DFT results

According to r2SCAN+D4, BiBr (bismuth monobromide) (space group C2/m, no. 12) (on the lattice of BiI) has a hole mass (harmonic mean over directions) of 0.813 m_e. At the DFT-HSE06 level, MgHgZn3S5 (space group R3m, no. 160) shows a calculated smallest direct gap of 1.954 eV. According to GFN1-xTB (tight binding), HfTi4V2N7 (space group R3m, no. 160) (remark: doubtful: it relaxed to a cell whose proportions differ from the given one's by over 8%) has a volume of 9 Å³/atom. At the HSE06@PBE level, InAlO3 (space group P63/mmc, no. 194) (-1% biaxial strain in the (10-10) plane) shows a calculated band gap of 3.8 eV. According to PET-OMAD-S (machine-learned potential), B6N5Sb (space group P-62m, no. 189) (remark: doubtful: it includes the strain energy of another functional's geometry) has a formation energy of -0.4 eV/atom. According to LDA (VWN), NbMo3C2N2 (space group Pm, no. 6) (-0.8% biaxial strain in the (010) plane) has a density of states within about 0.2 eV of the Fermi level of 0.264 states/eV per atom. According to DFT-r2SCAN, Ba3MgCrO6 (space group C2/c, no. 15) has a largest spin moment on one atom of 2.020 μB. According to r2SCAN+rVV10, ZrTe2 (zirconium ditelluride) (space group Pa-3, no. 205) has a volume of 30 Å³/atom.